| compound | space group | case | functional | remark | result |
|---|---|---|---|---|---|
| cubic Co (cobalt) | No. 225 | fully relaxed (111)[11-2] shear deformation | r2SCAN | - | τ_true at shear strain γ = 1.4% 1.00 GPa; τ_true at shear strain γ = 3.5% 2.33 GPa; τ_true at shear strain γ = 7% 3.91 GPa; τ_true at shear strain γ = 8.8% 4.42 GPa |
| AlN (aluminum nitride) | No. 186 | ordered Bi-for-N substitution (1 per 8 N sites), wurtzite phase, neutral Al8N7Bi cell with P3m1 symmetry, sheared on the (10-10) plane in the [-12-10] direction, all other stresses relaxed to zero | RPBE | - | τ_true at shear strain γ = 14.9% 7.56 GPa; τ_true at shear strain γ = 15.8% 7.55 GPa |
| cubic BaF2 (barium fluoride) | No. 225 | fluorite, sheared on the (111) plane in the [11-2] direction, all other stresses relaxed to zero | PBEsol | past the peak, where the crystal may have given way; past the first instability in r2SCAN | τ_true at shear strain γ = 35.9% 7.59 GPa |